compound  symmetry  system  functional  remark  result
Hg2PoTe  No. 123  under uniaxial strain of +3% in the [110] direction  DFT-r2SCAN  doubtful  strain energy per atom 5.078 meV atom⁻¹
HT-TiPtGe  Pnma  +3% shear strain between [001] and [100]  MACE-MPA-0 (machine-learned potential)  -  strain energy per atom 3.608 meV atom⁻¹; τ 2.412 GPa
Hf5Os4Co  P4/mmm  +3% biaxial strain in the (001) plane  SevenNet-l3i5 (machine-learned potential)  -  strain energy per atom 17.14 meV atom⁻¹; mean biaxial stress (tension positive) 5.526 GPa
Mo2Cr2C3  C2/m  -0.75% uniaxial strain along [010]  SevenNet-l3i5 (machine-learned potential)  -  strain energy per atom 0.277 meV atom⁻¹; uniaxial stress (tension positive) -1.150 GPa
W5Ti7  No. 65  biaxial ε_∥ = +1.5%, (001) plane  PET-MAD-S 1.6 (machine-learned potential)  -  strain energy per atom 4.015 meV atom⁻¹; mean biaxial stress (tension positive) 2.543 GPa
A15 Nb3Si  Pm-3n  +2.4% uniaxial strain along [001], other dimensions held  DFT-PBEsol  doubtful  strain energy per atom 8.485 meV atom⁻¹
PbCs2Te2  No. 72  biaxial ε_∥ = -2.4%, (001) plane  DFT-PBEsol  -  strain energy per atom 5.317 meV atom⁻¹; mean biaxial stress (tension positive) -0.749 GPa
GaInS3  No. 169  uniaxial ε_[0001] = -4.5%, ε_⊥ = 0  PET-OMat-S (machine-learned potential)  -  strain energy per atom 8.593 meV atom⁻¹; uniaxial stress (tension positive) -2.610 GPa